DFT results

AuBNb (P-62m)
functional: MACE-MPA-0 (machine-learned potential)
remark: without LO-TO splitting
highest phonon wavenumber at q = 0 (without LO–TO splitting): 436 cm⁻¹

KGaPH (P3m1)
functional: DD-RSH-CAM
calculated minimum direct band gap: 3.101 eV

CuIn6Ni2Pd3 (R-3), with the lattice vectors of Pd3CuAu2In6
functional: SevenNet-l3i5 (machine-learned potential)
remark: without LO-TO splitting
highest phonon wavenumber at q = 0 (without LO–TO splitting): 170 cm⁻¹

Cs2NaCdF6 (Fm-3m), +3.6% biaxial strain in the (001) plane
functional: DFT-PBEsol
remark: without LO-TO splitting
highest phonon wavenumber at q = 0 (without LO–TO splitting): 420 cm⁻¹

Sc2InGaN4 (C2/m)
functional: PET-OMAD-S+D3(BJ) (machine-learned potential)
atomic volume: 10.8 Å³ per atom

InSn (P-6m2)
functional: DFT-PBEsol
product of resistivity and electron mean free path in the ab plane: 6.676 10⁻¹⁶ Ω m²
c-axis resistivity–mean free path product: 6.760 10⁻¹⁶ Ω m²

FeMn5 (P-62m)
functional: TM
mean density of states in a window of roughly ±0.2 eV centred on EF: 1.256 states/eV per atom

V3Cu2 (I4/mmm)
functional: DFT-HSE06
remark: doubtful: it includes the strain energy of another functional's geometry
formation enthalpy: 0.04 eV/atom

CaI6MgV (P312)
functional: r2SCAN+D3(BJ)
remark: doubtful
harmonic average of the effective mass of holes over crystal directions: 2.761 m_0

Au2CaSrZn (Imm2), +2% [001] uniaxial strain, lateral dimensions fixed
functional: r2SCAN+SOC
mean density of states in a window of roughly ±0.2 eV centred on EF: 0.430 states/eV per atom
ΔE vs. the undeformed cell: 2.401 meV per atom
uniaxial tensile stress (negative in compression): 1.540 GPa

Sr2AlTaO6 (I4/m)
functional: DFT-r2SCAN
bulk modulus: 188 GPa

S4Sc2Ti (Cmmm)
functional: DFT-r2SCAN
remark: doubtful: a missing or small moment may come from starting with too little spin, or none
resistivity ρ at 300 K: 53.7 uOhm cm

Au2MgO4 (I41/a)
functional: PBEsol+D3
remark: doubtful: it includes the strain energy of another functional's geometry
formation enthalpy: -1.05 eV/atom

Cl6InNa2Rh (R3), with the lattice vectors of Na2LiRhCl6
functional: DD-r2SCANH
magnetic moment per atom: 0.20 μ_B/atom

K2NbO6Ta (R3m)
functional: DFT-r2SCAN
stiffness matrix element C33: 264.8 GPa
stiffness matrix element C44: 36.81 GPa
Poisson's ratio from the Hill-averaged bulk and shear moduli: 0.350
longitudinal sound velocity vl (polycrystalline): 6.051 km/s
vt (polycrystal): 2.910 km/s
θD from elastic constants: 415.6 K

infinite-layer CuO2Sr, uniaxial [110] strain of +1.2%
functional: DFT-PBEsol
electron-phonon coupling constant λ: 0.146
300 K electron mean free path: 20.23 nm